Q: What does DFT-r2SCAN give for Ca8Pt2Cu (space group Cm)?
A: The mean atoms-in-molecules (AIM) charge on Ca is 1.10 e, the mean atoms-in-molecules (AIM) charge on Pt is -3.25 e and the mean atoms-in-molecules (AIM) charge on Cu is -2.34 e.